Calculated properties

[DFT (r2SCAN)] CoIr2Te3I3 (#131), non-spin-polarized: heat of formation = -0.2 eV/atom
[DFT (r2SCAN)] CdIn2GeN4 (#7): heat of formation = -0.1 eV/atom
[hybrid DFT (HSE06)] NaTaMoO6 (#9): heat of formation = -2.4 eV/atom
[r²SCANh] Ba4Zr3O9(TeO3) (#160): heat of formation = -3.2 eV/atom
[r²SCAN+rVV10] NaAlGeTe4 (#82): heat of formation = -0.5 eV/atom
[DFT (r2SCAN)] Al2Si2Se7 (#5): heat of formation = -0.7 eV/atom
[DFT (r2SCAN)] BaAuSb (#194): heat of formation = -1.1 eV/atom
[DFT (r2SCAN)] Pb3Cd2S3F4 (#5): heat of formation = -1.6 eV/atom